DFT results

At the HSE06 on r2SCAN geometries level, an O atom (bonded to 2 In and 1 Zn; 3.09 Å from the defect) at an O vacancy holding one H (charge -1; as H on metal; the missing O was bonded to 2 In and 1 Ga; nearest metals Ga at 1.9 Å, In at 2.0 Å, In at 3.1 Å, Zn at 3.1 Å and In at 3.8 Å) in amorphous InGaZnO4 with a low mass density of 4.75 g cm⁻³ (remark: such values missed their lab check; a learned potential made the glass; it may ionize in a larger cell; metals trap two of the electrons, and in HSE06 such forms are almost never as stable as charge +1) shows a quadrupole coupling C_Q of ¹⁷O of -4.62 MHz.